DFT results

compound, system, functional, remark, result
free-standing (011) slab of monoclinic (P21/c) HfO2 with 8 cation layers, "NH substituted for O on both faces, 1 per face per 37 Å² cell", r²SCAN+rVV10, not checked against measurements, "cation-plane spacing d(1–2), numbered from the outermost plane, mean of top and bottom 1.291 Å; cation-plane spacing d(2–3), numbered from the outermost plane, mean of top and bottom 2.244 Å; cation-plane spacing d(3–4), numbered from the outermost plane, mean of top and bottom 1.484 Å; cation-plane spacing d(4–5), numbered from the outermost plane, mean of top and bottom 2.166 Å"
free-standing (010) slab of monoclinic (P21/c) Hf0.5Zr0.5O2 with 6 cation layers, "hafnium planes alternating with zirconium planes, each surface having 1 oxygen atom(s) per 27 Å² cell replaced with 2 chlorine atoms apiece", r²SCAN+rVV10, not checked against measurements, interlayer spacing between cation layers 1 and 2 (numbered from the surface with the higher vacuum level) 2.618 Å; interlayer spacing between cation layers 2 and 3 (numbered from the surface with the higher vacuum level) 2.605 Å; interlayer spacing between cation layers 3 and 4 (numbered from the surface with the higher vacuum level) 2.609 Å; interlayer spacing between cation layers 4 and 5 (numbered from the surface with the higher vacuum level) 2.601 Å; interlayer spacing between cation layers 5 and 6 (numbered from the surface with the higher vacuum level) 2.672 Å
a free-standing (111) film of 5 cation layers cut from non-polar orthorhombic (Pbcn) ZrO2, "indexed on a 5.0 × 5.6 × 5.2 Å cell, with 2 H2O taken up on each face per 48 Å² cell", r²SCAN+rVV10, not checked against measurements; the Pbcn crystal isn't quite a minimum; it may have no barrier to the lower form; only metastable, "cation-plane spacing d(1–2), numbered from the outermost plane, mean of top and bottom 3.075 Å; cation-plane spacing d(2–3), numbered from the outermost plane, mean of top and bottom 3.062 Å"